When Hg replacing Ga (Hg_Ga) in D03 Fe3Ga (Hg doping level: 12.5%) is calculated with v2-sregTM, the net spin magnetization integrated over the cell is 51.52 μ_B and the largest on-site spin moment is 2.381 μ_B.

We ran r²SCAN on Zr replacing Y (Zr_Y) in Mg2Y (space group I41/amd) (1/8 substitution) and found that its substitutional energy is 0.58 eV.

We ran HSE06 on irarsite (IrAsS) (space group P213) and found that its cell volume per atom is 16.1 A^3/atom.

We ran PET-OMat-S (machine-learned potential) on Ti replacing Sc (Ti_Sc) (site 2 of 3) in Sc3HfC2Sb2 (space group P3m1) (1/12 substitution) and found that its substitutional energy is 0.23 eV.

When Ba8Mg2InSn (space group I4/mmm) is calculated with PBEsol, the density of electronic states g(E) within roughly 0.4 eV on either side of the Fermi level is 1.006 states/eV per atom and the alloy formation enthalpy from the P4/mmm parent compounds Ba4MgIn and Ba4MgSn is -1.182 meV/atom.

We ran HSE06 on Sr2HgGe (space group Fm-3m) and found that its calculated E_gap is 0.21 eV.

When a free-standing 2D crystal of TiSn3S2Se6 (space group Cm) (1L) is calculated with r²SCAN+rVV10+SOC, the EA is 5.88 eV.

When the neutral Si vacancy (V_Si) (site 4 of 5) in SiGe (space group Pmm2) (64-atom host supercell) is calculated with r²SCAN, the largest atomic shift in the host crystal is 2.000 Å.